DFT results

Formula	System	Method	Remark	Initial-state O 1s binding-energy shift (relative to its element's mean in the defect-free film) [eV]	Initial-state O 1s binding-energy shift (relative to the same atom without the defect) [eV]
low-density amorphous InGaZnO₄ (5.53 g/cm³)	O atom (bonded to 1 In, 1 Ga and 2 Zn; 3.61 Å from the defect) at interstitial H (charge -1; as H on metal; nearest metals Zn at 1.7 Å, In at 1.9 Å, Zn at 2.9 Å, In at 2.9 Å and In at 3.4 Å)	DFT-r2SCAN	not checked against measurements; a learned potential made the glass; usually not the lowest form at this charge; without the cell's charged background, about 0.2 eV higher per unit of positive charge; with the core hole its sign may differ	0.01	0.01